First-principles data

Q: What does PBEsol give for Pb4Sn4Se2SbTe5 [Cm] (two dopants in close proximity)?
A: The pair binding energy (negative = bound) is -0.011 eV.

Task: estimate the r2SCAN result for Sr3Hf3HO8 [I4/mcm] (middle pair) (remark: doubtful: the cell's symmetry or starting geometry may have kept it from a lower structure).
Answer: pair binding energy (negative = bound) -0.506 eV

Q: What does BLYP give for ScCu5Ga6Si [P1] (middle pair) (remark: doubtful: it includes the strain energy of another functional's geometry)?
A: The pair binding energy (negative = bound) is -0.043 eV.

Q: What does LDA give for Cd2Sn4Zn2O7N [P1] (two dopants in close proximity) (remark: doubtful: it includes the strain energy of another functional's geometry)?
A: The pair binding energy (negative = bound) is 0.624 eV.

Q: What does r2SCAN give for Nb7ReRh8 [C2/m] (far pair) (remark: doubtful)?
A: The pair binding energy (negative = bound) is 0.305 eV.

Task: estimate the r2SCAN+SOC result for Ir14PtAl3 [Cmmm] (middle pair) (remark: doubtful: it includes the strain energy of another functional's geometry).
Answer: pair binding energy (negative = bound) -0.015 eV

Task: estimate the CHGNet 0.3.0 (machine-learned potential) result for Mn2ZnGa9 [P1] (pair in the far arrangement).
Answer: pair binding energy (negative = bound) -0.047 eV

Task: estimate the r2SCAN result for Ag4Cd2Sn2Te7Se [Cm] (pair in the far arrangement).
Answer: pair binding energy (negative = bound) -0.019 eV

Task: estimate the r2SCAN result for Ga13Si2Al5B5As25 [P1] (two dopants in close proximity) (remark: doubtful: it includes the strain energy of another functional's geometry).
Answer: pair binding energy (negative = bound) 0.272 eV

Q: What does HSE06 give for Ta2AlRh5 [P4/mmm] (pair in the far arrangement) (remark: doubtful: it includes the strain energy of another functional's geometry)?
A: The pair binding energy (negative = bound) is 0.891 eV.

Task: estimate the HSE06 result for Mg9Zr3Zn2Cu22 [P31m] (middle pair) (remark: doubtful: it includes the strain energy of another functional's geometry).
Answer: pair binding energy (negative = bound) -0.069 eV

Task: estimate the PET-OMAD-S (machine-learned potential) result for AlIn8As9 [R3m] (far pair).
Answer: pair binding energy (negative = bound) -0.043 eV